Simulation summary

In4PAs3 (R-3m), (11-20) surface, 9.9 Å film
functional: MACE-MPA-0 (machine-learned potential)
surface energy per unit area: 0.47 J m⁻²

Sc2Cu2Si3 (P21/m), neutral Cu-on-Sc antisite (9-fold site), 28-atom cell
functional: r2SCAN+D3(BJ)
D(E) averaged from about 0.4 eV below to about 0.4 eV above EF: 0.242 states/eV per atom

Pd₂ZnIn(110) surface (#225), 11.1 Å film
functional: HSE06
remark: doubtful: it includes the strain energy of another functional's geometry
surface energy per unit area: 1.05 J m⁻²

MgRh₄Zn₂In (#123)
functional: rev-vdW-DF2
D(E) averaged from about 0.4 eV below to about 0.4 eV above EF: 0.584 states/eV per atom

Sc6Ru6ZnGa17 (Fm-3m)
functional: HSE06
D(E) averaged from about 0.4 eV below to about 0.4 eV above EF: 0.279 states/eV per atom

Hf2TiSnTe2S6 (Pm)
functional: rev-vdW-DF2
D(E) averaged from about 0.4 eV below to about 0.4 eV above EF: 0.240 states/eV per atom
ΔE_mix vs. P2/m Hf₂TiSnS₈ and P2/m Hf₂TiSnTe₈: -6.178 meV atom⁻¹

Ta₂WSi₂(101) surface (#127), 12.4 Å film
functional: r2SCAN
surface energy per unit area: 2.54 J m⁻²

Ti₁₂RuSi₂₃ (#3)
functional: MS-PBEl
D(E) averaged from about 0.4 eV below to about 0.4 eV above EF: 0.403 states/eV per atom

Y5RuCu4 (P4/mmm)
functional: r2SCAN
atomic volume: 20.5 A^3/atom

D019 MoIr₃, Mn replacing Mo, 1 in 6
functional: r2SCAN
energy of substitution: 0.08 eV

LiN3 (R-3m)
functional: PBEsol
calculated band-gap energy: 3.60 eV

Bi3TeSe3 (P21/m), (010) surface, 8.1 Å film
functional: PBEsol
calculated minimum direct band gap: 0.541 eV